DFT results

Sc<sub>3</sub>PdO [I4/mcm, no. 140] by SCAN+rVV10 (remark: doubtful: it includes the strain energy of another functional's geometry) → E<sub>f</sub> -1.83 eV/atom
W<sub>2</sub>Co [I4/mcm, no. 140] by revTPSS (remark: doubtful: it includes the strain energy of another functional's geometry) → E<sub>f</sub> 0.01 eV/atom
MgHgGe<sub>2</sub>P<sub>4</sub> [I-4, no. 82] by LDA (remark: doubtful: it includes the strain energy of another functional's geometry) → E<sub>f</sub> -0.16 eV/atom
Ti<sub>6</sub>Sc<sub>2</sub>O [P-3m1, no. 164] by r2SCAN+D3(BJ) → E<sub>f</sub> -0.64 eV/atom
Ni<sub>6</sub>SiAs [P4/mmm, no. 123] by TM → E<sub>f</sub> -0.40 eV/atom
Au<sub>6</sub>TaNbS<sub>8</sub> [P-4m2, no. 115] by PET-MAD-S 1.6 (machine-learned potential) → E<sub>f</sub> -0.41 eV/atom
Ba<sub>2</sub>PdGe [Amm2, no. 38] by LDA+SOC (remark: doubtful: it includes the strain energy of another functional's geometry) → E<sub>f</sub> -0.59 eV/atom
Sr<sub>2</sub>ZnPAs [P2<sub>1</sub>/m, no. 11] by MACE-MPA-0 (machine-learned potential) → E<sub>f</sub> -0.91 eV/atom
ordered Mo<sub>0.25</sub>W<sub>0.75</sub>S<sub>3</sub> [P4, no. 75] by r2SCAN+D3(BJ) → E<sub>f</sub> -0.49 eV/atom
Ba<sub>2</sub>ZnSbO<sub>6</sub> [Fm-3m, no. 225] by PBEsol → E<sub>f</sub> -2.01 eV/atom
ScCu2 [P6/mmm] by optB88-vdW (remark: doubtful: it includes the strain energy of another functional's geometry) → E<sub>f</sub> -0.26 eV/atom
TaIrPdNi [I-4m2, no. 119] by LDA (remark: doubtful: it includes the strain energy of another functional's geometry) → E<sub>f</sub> -0.45 eV/atom
Te<sub>4</sub>Sb<sub>3</sub>AsI<sub>4</sub> [Cm, no. 8] by r2SCAN+D3(BJ) → E<sub>f</sub> -0.34 eV/atom
TlMgScCl6 [P312] by LDA → E<sub>f</sub> -1.97 eV/atom
WRu2Li [Fm-3m] by r2SCAN-L → E<sub>f</sub> -0.06 eV/atom
CsPbSb [P6<sub>3</sub>mc, no. 186] by PBEsol → E<sub>f</sub> -0.32 eV/atom
SnC2N2S2 [P-1] by optB88-vdW (remark: doubtful: it includes the strain energy of another functional's geometry) → E<sub>f</sub> 0.00 eV/atom
W<sub>10</sub>AgAu [C2/m, no. 12] by r2SCAN → E<sub>f</sub> 0.38 eV/atom
Ag<sub>3</sub>VTe<sub>4</sub> [P-43m, no. 215] by AM05 → E<sub>f</sub> -0.03 eV/atom
In2Ga3N3Bi2 [R3m] by r2SCAN+SOC → E<sub>f</sub> -0.09 eV/atom
Zr<sub>6</sub>N [P-31m, no. 162] by r2SCAN → E<sub>f</sub> -0.59 eV/atom
Ni2PdSn [Cmcm] by MACE-MPA-0 (machine-learned potential) → E<sub>f</sub> -0.25 eV/atom
SrCaAuAl [Amm2, no. 38] by LDA → E<sub>f</sub> -0.51 eV/atom
CsPb2F5 [I4/mmm] by WC → E<sub>f</sub> -2.53 eV/atom